{"formula": "amorphous InGaZnO4 of low density (4.75 g/cm³)", "case": "O atom (bonded to 1 In, 2 Ga and 1 Zn; 3.13 Å from the defect) at an O vacancy (charge 0; the missing O was bonded to 1 In, 1 Ga and 2 Zn; nearest metals Zn at 2.1 Å, Ga at 2.2 Å, In at 2.3 Å, Zn at 2.4 Å and Zn at 3.0 Å)", "xc": "DFT (r2SCAN)", "remark": "not checked against measurements; a learned potential made the glass; with the core hole its sign may differ", "O 1s XPS binding energy shift (initial-state approximation) referenced to the mean of all O sites in the defect-free film [eV]": 0.10, "initial-state oxygen 1s core-electron binding energy minus that of the same atom without the defect [eV]": -0.20}